Within LAK on r2SCAN geometries, a Zn atom (bonded to 4 O; 2.71 Å from the defect) at an O vacancy holding one H (charge -1; as H on metal; the missing O was bonded to 3 In; nearest metals In at 1.6 Å, In at 1.9 Å, In at 2.1 Å, Zn at 3.0 Å and Zn at 3.3 Å) in a-InGaZnO4 (low density, 4.75 g/cc) (remark: such values missed their lab check; a learned potential made the glass; it may ionize in a larger cell; metals trap two of the electrons, and in HSE06 such forms are almost never as stable as charge +1) is found to have an electric quadrupole interaction constant C_Q(⁶⁷Zn) of 38.8 MHz.
A Zn atom (bonded to 3 O; to 4 O without the defect; 1.67 Å from the defect) at an O vacancy (charge 0; the missing O was bonded to 1 Ga and 2 Zn; nearest metals Ga at 1.6 Å, Zn at 1.7 Å, Zn at 1.7 Å, Zn at 3.0 Å and Zn at 3.2 Å) in amorphous In-Ga-Zn-O (In:Ga:Zn = 5:1:3) was studied in HSE06 on r2SCAN geometries (remark: such values missed their lab check; a learned potential made the glass), where its electric quadrupole interaction constant C_Q(⁶⁷Zn) equals -14.0 MHz.
A Zn atom (bonded to 4 O; to 5 O without the defect; 2.39 Å from the defect) at an O vacancy (charge +2; the missing O was bonded to 2 In and 2 Zn; nearest metals Zn at 2.0 Å, Zn at 2.4 Å, In at 2.4 Å, In at 2.7 Å and Zn at 3.0 Å) in amorphous In-Ga-Zn-O (In:Ga:Zn = 5:1:6) was studied in HSE06 on r2SCAN geometries (remark: such values missed their lab check; a learned potential made the glass), where its electric quadrupole interaction constant C_Q(⁶⁷Zn) equals 46.9 MHz.
A Zn atom (neighbours O at 1.85, 1.90 and 2.04 Å; nearest metal Ga at 3.15 Å; 1.81 Å from the defect) at an O vacancy (charge +2; the missing O was bonded to 2 In, 1 Ga and 1 Zn; nearest metals Zn at 1.8 Å, Ga at 2.5 Å, In at 2.6 Å, In at 2.7 Å and Zn at 3.5 Å) in amorphous In-Ga-Zn-O (In:Ga:Zn = 4:2:3) was studied in r2SCAN meta-GGA (remark: such values missed their lab check; a learned potential made the glass; the structure isn't a minimum in HSE06), where its electric quadrupole interaction constant C_Q(⁶⁷Zn) equals 48.7 MHz and its asymmetry parameter η of the electric field gradient tensor equals 0.77.
A Zn atom (bonded to 4 O; 3.26 Å from the defect) at an O vacancy (charge 0; the missing O was bonded to 4 Zn; nearest metals Zn at 1.5 Å, Zn at 1.9 Å, Zn at 2.2 Å, Zn at 2.3 Å and Zn at 3.3 Å) in amorphous In-Zn-O with In:Zn = 1:3 was studied in HSE06 on r2SCAN geometries (remark: such values missed their lab check; a learned potential made the glass; includes a lasting rearrangement of the glass), where its electric quadrupole interaction constant C_Q(⁶⁷Zn) equals 13.4 MHz.
Within LAK on r2SCAN geometries, a Zn atom (bonded to 4 O at 1.95 to 2.05 Å) (the lower in coupling of 2 such) in amorphous In-Zn-O with In:Zn = 2:1 (non-defective cell, melt-quench realization 1) (remark: such values missed their lab check; a learned potential made the glass) is found to have an electric quadrupole interaction constant C_Q(⁶⁷Zn) of 17.3 MHz.
A Zn atom (bonded to 4 O; 2.41 Å from the defect) at interstitial H (charge -1; as a hydroxyl; nearest metals Zn at 2.4 Å, Zn at 2.4 Å, Zn at 2.6 Å, Zn at 2.6 Å and Zn at 3.3 Å) in amorphous Ga-Zn-O with Ga:Zn = 1:5 was studied in LAK on r2SCAN geometries (remark: such values missed their lab check; a learned potential made the glass; it may ionize in a larger cell; metals trap two of the electrons, and in HSE06 such forms are almost never as stable as charge +1; includes a lasting rearrangement of the glass), where its electric quadrupole interaction constant C_Q(⁶⁷Zn) equals -21.8 MHz.
Within HSE06 on r2SCAN geometries, a Zn atom (bonded to 5 O; 3.76 Å from the defect) at an O vacancy holding two H (charge +2; as one H on metal and a hydroxyl; the missing O was bonded to 4 In; nearest metals In at 2.0 Å, In at 2.1 Å, In at 2.4 Å, In at 2.6 Å and In at 3.5 Å) in amorphous In-Zn-O with In:Zn = 1:1 (remark: such values missed their lab check; a learned potential made the glass) is found to have an electric quadrupole interaction constant C_Q(⁶⁷Zn) of -26.1 MHz.
A Zn atom (bonded to 4 O; 2.57 Å from the defect) at interstitial H (charge +1; as a hydroxyl; nearest metals Zn at 2.4 Å, Zn at 2.4 Å, Zn at 2.6 Å, Zn at 2.7 Å and Zn at 2.7 Å) in amorphous In-Zn oxide (In:Zn = 1:5) was studied in LAK on r2SCAN geometries (remark: such values missed their lab check; a learned potential made the glass), where its electric quadrupole interaction constant C_Q(⁶⁷Zn) equals -16.1 MHz.
Within r2SCAN meta-GGA, a Zn atom (bonded to 4 O; 3.56 Å from the defect) at interstitial H (charge -1; as H on metal; nearest metals Zn at 1.6 Å, In at 2.2 Å, Ga at 2.2 Å, Ga at 3.3 Å and Zn at 3.6 Å) in amorphous In-Ga-Zn-O (In:Ga:Zn = 1:2:1) (remark: such values missed their lab check; a learned potential made the glass; usually not the lowest form at this charge; includes a lasting rearrangement of the glass) is found to have an electric quadrupole interaction constant C_Q(⁶⁷Zn) of -10.4 MHz and an asymmetry parameter η of the electric field gradient tensor of 0.84.
Within r2SCAN meta-GGA, a Zn atom (bonded to 4 O; 3.07 Å from the defect) at an O vacancy holding two H (charge +2; as one H on metal and a hydroxyl; the missing O was bonded to 1 In, 1 Ga and 2 Zn; nearest metals Ga at 1.9 Å, Zn at 2.0 Å, Zn at 2.2 Å, In at 3.1 Å and Ga at 3.5 Å) in amorphous In-Ga-Zn oxide (In:Ga:Zn = 1:3:6) (remark: such values missed their lab check; a learned potential made the glass) is found to have an electric quadrupole interaction constant C_Q(⁶⁷Zn) of -14.3 MHz and an asymmetry parameter η of the electric field gradient tensor of 0.06.
Within HSE06 on r2SCAN geometries, a Zn atom (bonded to 3 O; to 4 O without the defect; 1.98 Å from the defect) at an O vacancy (charge 0; the missing O was bonded to 1 Ga and 2 Zn; nearest metals Ga at 1.5 Å, Zn at 1.6 Å, Zn at 2.0 Å, Zn at 3.5 Å and Zn at 3.6 Å) in amorphous In-Ga-Zn-O (In:Ga:Zn = 1:1:2) (remark: such values missed their lab check; a learned potential made the glass) is found to have an electric quadrupole interaction constant C_Q(⁶⁷Zn) of -19.4 MHz.
Within r2SCAN meta-GGA, a Zn atom (bonded to 5 O; 3.48 Å from the defect) at an O vacancy holding one H (charge -1; as H on metal; the missing O was bonded to 1 In, 1 Ga and 1 Zn; nearest metals Zn at 1.9 Å, In at 2.2 Å, Ga at 2.4 Å, Ga at 3.0 Å and Ga at 3.4 Å) in amorphous In-Ga-Zn oxide (In:Ga:Zn = 2:1:1) (remark: such values missed their lab check; a learned potential made the glass; metals trap two of the electrons, and in HSE06 such forms are almost never as stable as charge +1; includes a lasting rearrangement of the glass) is found to have an electric quadrupole interaction constant C_Q(⁶⁷Zn) of -11.4 MHz and an asymmetry parameter η of the electric field gradient tensor of 0.24.
Within r2SCAN meta-GGA, a Zn atom (bonded to 4 O; 3.51 Å from the defect) at an O vacancy holding one H (charge +1; as H on metal; the missing O was bonded to 3 Ga; nearest metals Ga at 1.7 Å, Ga at 2.0 Å, Ga at 2.2 Å, Ga at 3.5 Å and Ga at 3.5 Å) in amorphous In-Ga-Zn-O (In:Ga:Zn = 1:3:2) (remark: such values missed their lab check; a learned potential made the glass) is found to have an electric quadrupole interaction constant C_Q(⁶⁷Zn) of 25.0 MHz and an asymmetry parameter η of the electric field gradient tensor of 0.65.
A Zn atom (bonded to 3 O; to 4 O without the defect; 2.00 Å from the defect) at an O vacancy (charge 0; the missing O was bonded to 4 Zn; nearest metals Zn at 1.7 Å, Zn at 1.8 Å, Zn at 2.0 Å, Zn at 2.1 Å and Zn at 2.8 Å) in amorphous In-Ga-Zn-O (In:Ga:Zn = 1:1:4) was studied in r2SCAN meta-GGA (remark: such values missed their lab check; a learned potential made the glass), where its electric quadrupole interaction constant C_Q(⁶⁷Zn) equals 22.7 MHz and its asymmetry parameter η of the electric field gradient tensor equals 0.51.
A Zn atom (bonded to 4 O; 2.27 Å from the defect) at interstitial H (charge -1; as H on metal; nearest metals Zn at 1.5 Å, Zn at 1.9 Å, Zn at 2.3 Å, In at 2.7 Å and Zn at 3.3 Å) in amorphous In-Ga-Zn oxide (In:Ga:Zn = 2:1:2) was studied in LAK on r2SCAN geometries (remark: such values missed their lab check; a learned potential made the glass; usually not the lowest form at this charge; includes a lasting rearrangement of the glass), where its electric quadrupole interaction constant C_Q(⁶⁷Zn) equals 25.2 MHz.
A Zn atom (bonded to 4 O at 1.90 to 2.21 Å) in amorphous Ga-Zn-O with Ga:Zn = 1:2 (non-defective cell, melt-quench realization 2) was studied in r2SCAN meta-GGA (remark: such values missed their lab check; a learned potential made the glass), where its electric quadrupole interaction constant C_Q(⁶⁷Zn) equals 26.8 MHz and its asymmetry parameter η of the electric field gradient tensor equals 0.76.
A Zn atom (bonded to 4 O; to 5 O without the defect; 2.90 Å from the defect) at interstitial H (charge -1; as a hydroxyl; nearest metals Ga at 2.4 Å, Ga at 2.4 Å, Ga at 2.5 Å, Ga at 2.5 Å and Ga at 2.6 Å) in amorphous Ga-Zn-O with Ga:Zn = 2:1 was studied in LAK on r2SCAN geometries (remark: such values missed their lab check; a learned potential made the glass; metals trap two of the electrons, and in HSE06 such forms are almost never as stable as charge +1), where its electric quadrupole interaction constant C_Q(⁶⁷Zn) equals -16.0 MHz.